Simulation summary

clean Si(001)-2x1 with its in-plane lattice constant changed by −1.5%, neutral Ga atom on Si's site, 2.29 nm² cell | HSE06-D3(BJ)//r²SCAN+rVV10 (remark: r2SCAN+rVV10 missed its lab check; includes a rearrangement of the surface; its electronic state is in doubt; may include the trapping of the dopant's carrier) | E(layer 4, between dimer rows) − E(layer 9) -0.36 eV | energy of the atom in the fourth layer under a dimer row relative to the ninth layer -0.27 eV